Computed values

1. low-density amorphous InGaZnO4 (4.75 g/cm³), O atom (neighbours Ga at 1.82 Å (which has 4 O), Zn at 1.88 Å (3 O), In at 2.54 Å (4 O); 3.37 Å from the defect) at an O vacancy (charge 0; the missing O was bonded to 2 In and 1 Ga; nearest metals In at 1.5 Å, Ga at 1.9 Å, Zn at 3.0 Å, In at 3.1 Å and Ga at 3.4 Å): r²SCAN with a full core hole (remark: such values missed their lab check; a learned potential made the glass; includes a lasting rearrangement of the glass) ΔE_onset (O K-edge XAS, relative to the same atom without the defect) -0.69 eV, O K-edge XANES centroid shift (same atom, with defect minus without) 0.03 eV
2. amorphous gallium zinc oxide with an atomic Ga:Zn ratio of 5:1, O atom (of a hydroxyl; neighbours Ga at 1.86 Å (which has 4 O), Ga at 1.90 Å (5 O); H at 0.983 Å; 0.98 Å from the defect) at interstitial H (charge +1; as a hydroxyl; nearest metals Ga at 2.4 Å, Ga at 2.6 Å, Ga at 2.6 Å, Ga at 2.8 Å and Ga at 3.4 Å): LAK with a full core hole on r²SCAN geometries (remark: such values missed their lab check; a learned potential made the glass; includes a lasting rearrangement of the glass) ΔE_onset (O K-edge XAS, relative to the same atom without the defect) 1.53 eV, O K-edge XANES centroid shift (same atom, with defect minus without) 0.99 eV
3. amorphous indium gallium oxide with an atomic In:Ga ratio of 2:1, O atom (neighbours Ga at 1.93 Å (which has 5 O), In at 2.11 Å (6 O), In at 2.18 Å (5 O); 1.87 Å from the defect) at an O vacancy (charge +2; the missing O was bonded to 3 In and 1 Ga; nearest metals Ga at 2.1 Å, In at 2.2 Å, In at 2.6 Å, In at 2.6 Å and Ga at 3.3 Å): LAK with a full core hole on r²SCAN geometries (remark: such values missed their lab check; a learned potential made the glass) ΔE_onset (O K-edge XAS, relative to the same atom without the defect) -0.22 eV, O K-edge XANES centroid shift (same atom, with defect minus without) 0.00 eV
4. amorphous indium zinc oxide with an atomic In:Zn ratio of 1:2, O atom (neighbours Zn at 1.90 Å (which has 4 O), Zn at 1.91 Å (4 O), Zn at 1.92 Å (4 O); 2.16 Å from the defect) at an O vacancy (charge 0; the missing O was bonded to 2 In and 2 Zn; nearest metals Zn at 2.1 Å, Zn at 2.2 Å, In at 2.3 Å, In at 2.6 Å and Zn at 3.3 Å): r²SCAN with a full core hole (remark: such values missed their lab check; a learned potential made the glass) ΔE_onset (O K-edge XAS, relative to the same atom without the defect) -0.53 eV, O K-edge XANES centroid shift (same atom, with defect minus without) -0.07 eV
5. amorphous In-Ga-Zn oxide (In:Ga:Zn = 2:1:3), O atom (neighbours Ga at 1.79 Å (which has 4 O), In at 2.15 Å (6 O), In at 2.16 Å (6 O); 3.67 Å from the defect) at an O vacancy (charge 0; the missing O was bonded to 1 In and 2 Zn; nearest metals In at 1.2 Å, Zn at 2.3 Å, Zn at 2.4 Å, In at 3.0 Å and Zn at 3.1 Å): LAK with a full core hole on r²SCAN geometries (remark: such values missed their lab check; a learned potential made the glass; includes a lasting rearrangement of the glass) ΔE_onset (O K-edge XAS, relative to the same atom without the defect) -0.37 eV, O K-edge XANES centroid shift (same atom, with defect minus without) -0.02 eV
6. amorphous gallium zinc oxide with an atomic Ga:Zn ratio of 1:5, O atom (neighbours Ga at 1.88 Å (which has 4 O), Zn at 1.96 Å (4 O), Zn at 2.09 Å (4 O), Zn at 2.18 Å (4 O); 2.66 Å from the defect) at an O vacancy (charge +2; the missing O was bonded to 1 Ga and 2 Zn; nearest metals Zn at 2.3 Å, Zn at 2.6 Å, Zn at 2.7 Å, Zn at 2.7 Å and Ga at 3.1 Å): r²SCAN with a full core hole (remark: such values missed their lab check; a learned potential made the glass; includes a lasting rearrangement of the glass) ΔE_onset (O K-edge XAS, relative to the same atom without the defect) -0.16 eV, O K-edge XANES centroid shift (same atom, with defect minus without) 0.24 eV
7. amorphous phase of In-Ga-Zn-O with 2:3:1 cation stoichiometry, O atom (of a hydroxyl; neighbours Ga at 1.89 Å (which has 4 O), Ga at 2.11 Å (5 O); H at 0.971 Å; 0.97 Å from the defect) at interstitial H (charge +1; as a hydroxyl; nearest metals Ga at 2.4 Å, Ga at 2.5 Å, Ga at 3.2 Å, Ga at 3.2 Å and In at 3.5 Å): r²SCAN with half a core hole (remark: such values missed their lab check; a learned potential made the glass; includes a lasting rearrangement of the glass) ΔE_onset (O K-edge XAS, relative to the same atom without the defect) 1.74 eV, O K-edge XANES centroid shift (same atom, with defect minus without) 0.94 eV
8. amorphous In-Ga oxide (In:Ga = 1:1), O atom (of those within 4 Å) whose 1s level changes most at an O vacancy (charge 0): r²SCAN with a full core hole (remark: such values missed their lab check; a learned potential made the glass; some sites may ionize in a larger cell; some sites aren't minima in HSE06; some sites include a lasting rearrangement of the glass) O K-edge NEXAFS onset shift from the defect-free reference at the same atom, averaged over 5 sites with 3 Ga nearest neighbors -0.23 eV, site-averaged O K-edge onset shift ΔE_onset for O bonded to 2 In and 1 Ga (11 sites, relative to the same atom in the defect-free cell) -0.42 eV, site-averaged O K-edge onset shift ΔE_onset for O bonded to 2 In and 2 Ga (3 sites, relative to the same atom in the defect-free cell) -0.49 eV, O K-edge NEXAFS onset shift from the defect-free reference at the same atom, averaged over 3 sites with 3 In nearest neighbors -0.25 eV, site-averaged O K-edge onset shift ΔE_onset for O bonded to 3 In and 1 Ga (3 sites, relative to the same atom in the defect-free cell) -0.30 eV, site-averaged O K-edge onset shift ΔE_onset for O bonded to 1 In and 2 Ga (5 sites, relative to the same atom in the defect-free cell) -0.09 eV
9. amorphous gallium zinc oxide with an atomic Ga:Zn ratio of 1:2, O atom (neighbours Ga at 1.86 Å (which has 4 O), Ga at 1.91 Å (3 O), Zn at 1.99 Å (4 O); 2.02 Å from the defect) at an O vacancy (charge 0; the missing O was bonded to 1 Ga and 3 Zn; nearest metals Ga at 1.4 Å, Zn at 2.0 Å, Zn at 2.4 Å, Zn at 2.5 Å and Ga at 3.4 Å): r²SCAN with a full core hole (remark: such values missed their lab check; a learned potential made the glass; includes a lasting rearrangement of the glass) ΔE_onset (O K-edge XAS, relative to the same atom without the defect) -0.65 eV, O K-edge XANES centroid shift (same atom, with defect minus without) -0.27 eV
10. amorphous gallium zinc oxide with an atomic Ga:Zn ratio of 2:1, O atom (of those within 4 Å) whose 1s level changes most at an O vacancy (charge +2): r²SCAN with a full core hole (remark: such values missed their lab check; a learned potential made the glass; some sites include a lasting rearrangement of the glass) O K-edge NEXAFS onset shift from the defect-free reference at the same atom, averaged over 9 sites with 3 Ga nearest neighbors 0.28 eV, site-averaged O K-edge onset shift ΔE_onset for O bonded to 3 Ga and 1 Zn (3 sites, relative to the same atom in the defect-free cell) -0.50 eV, site-averaged O K-edge onset shift ΔE_onset for O bonded to 1 Ga and 3 Zn (3 sites, relative to the same atom in the defect-free cell) 0.07 eV, O K-edge absorption centroid shift relative to the same atom without the defect, averaged over 34 sites -0.15 eV, defect-induced shift of the O K-edge XAS centroid for the same atom (lowest of 34 sites) -0.96 eV, O K-edge XANES centroid shift vs. the same atom without the defect (max of 34 sites) 0.59 eV
11. amorphous phase of In-Ga-Zn-O with 2:1:2 cation stoichiometry, O atom (neighbours Zn at 2.05 Å (which has 4 O), In at 2.08 Å (4 O), In at 2.10 Å (6 O), In at 2.17 Å (5 O); 2.25 Å from the defect) at an O vacancy (charge +2; the missing O was bonded to 1 In and 3 Zn; nearest metals Zn at 1.9 Å, Zn at 2.4 Å, Zn at 2.4 Å, In at 2.6 Å and Zn at 3.1 Å): LAK with a full core hole on r²SCAN geometries (remark: such values missed their lab check; a learned potential made the glass) ΔE_onset (O K-edge XAS, relative to the same atom without the defect) 0.40 eV, O K-edge XANES centroid shift (same atom, with defect minus without) -0.17 eV
12. amorphous phase of In-Ga-Zn-O with 1:2:1 cation stoichiometry, O atom (neighbours Ga at 1.77 Å (which has 3 O), Zn at 1.98 Å (4 O), In at 2.10 Å (5 O); 3.03 Å from the defect) at an O vacancy (charge 0; the missing O was bonded to 1 In and 2 Ga; nearest metals Ga at 1.6 Å, In at 1.9 Å, Ga at 2.4 Å, Zn at 2.8 Å and In at 3.6 Å): r²SCAN with a full core hole (remark: such values missed their lab check; a learned potential made the glass) ΔE_onset (O K-edge XAS, relative to the same atom without the defect) -0.09 eV, O K-edge XANES centroid shift (same atom, with defect minus without) 0.10 eV
13. amorphous phase of In-Ga-Zn-O with 2:1:1 cation stoichiometry, O atom (neighbours Ga at 1.82 Å (which has 4 O), Zn at 2.08 Å (4 O), Zn at 2.09 Å (4 O), In at 2.26 Å (4 O); 2.1 Å from the defect) at an O vacancy (charge 0; the missing O was bonded to 1 In and 2 Ga; nearest metals In at 1.6 Å, Ga at 1.7 Å, Ga at 2.2 Å, Zn at 3.4 Å and Zn at 3.5 Å): r²SCAN with half a core hole (remark: such values missed their lab check; a learned potential made the glass) ΔE_onset (O K-edge XAS, relative to the same atom without the defect) -0.38 eV, O K-edge XANES centroid shift (same atom, with defect minus without) -0.13 eV